Simulation summary

When the (001) surface of Hf4ZrN4 in I4/m is calculated with DFT (r2SCAN) (remark: on (001), O next to Hf, H to Hf and Zr), the EFS(H2O dissociation, adjacent fragments, r²SCAN) is -2.53 eV.

We ran DFT (r2SCAN) on the (100) surface of MgZr3N in Pm-3m (remark: on the Zr2N side of (100), next to Zr) and found that its EFS(H2O dissociation, adjacent fragments, r²SCAN) is -2.75 eV.

We ran DFT (r2SCAN) on the (130) surface of Hf4GaC2 in Cmcm (remark: on (130), O next to Hf, H to C) and found that its EFS(H2O dissociation, adjacent fragments, r²SCAN) is -2.79 eV.

When the (112) surface of BaPdGa2Ge in I4mm is calculated with DFT (r2SCAN) (remark: on the Ge side of (112), O next to Ba and Ge, H to Ge), the EFS(H2O dissociation, adjacent fragments, r²SCAN) is -0.68 eV.

When the (111) surface of L12 MnZn3 in Pm-3m is calculated with DFT (r2SCAN) (remark: on (111), next to Mn and Zn), the EFS(H2O dissociation, adjacent fragments, r²SCAN) is -0.45 eV.

We ran DFT (r2SCAN) on the (201) surface of Mo2FeB2 in P4/mbm (remark: on (201), nearest to Fe and Mo) and found that its EFS(H2O dissociation, adjacent fragments, r²SCAN) is -1.13 eV.

When the (101) surface of MoMnAs2 in P2_1/m is calculated with DFT (r2SCAN) (remark: on (101), next to Mn), the EFS(H2O dissociation, adjacent fragments, r²SCAN) is -0.59 eV.

When the (02-21) surface of NdFe12B6 in R-3m is calculated with DFT (r2SCAN) (remark: on (02−21), O next to Fe and Nd, H to Fe), the EFS(H2O dissociation, adjacent fragments, r²SCAN) is -2.18 eV.

We ran DFT (r2SCAN) on the (210) surface of HfTiSb in Pnma (remark: on (210), next to Hf and Ti) and found that its EFS(H2O dissociation, adjacent fragments, r²SCAN) is -3.48 eV.

We ran DFT (r2SCAN) on the (010) surface of Mn5Ge in Cmmm (remark: on the Mn side of (010), next to Mn) and found that its EFS(H2O dissociation, adjacent fragments, r²SCAN) is -2.00 eV.

When the (111) surface of MgCu2 in Fd-3m is calculated with DFT (r2SCAN) (remark: on the Mg side of (111), next to Cu and Mg), the EFS(H2O dissociation, adjacent fragments, r²SCAN) is -1.78 eV.

When the (11-21) surface of CrCoAs in P-62m is calculated with DFT (r2SCAN) (remark: on the CoAs side of (11−21), next to Co and Cr), the EFS(H2O dissociation, adjacent fragments, r²SCAN) is -2.12 eV.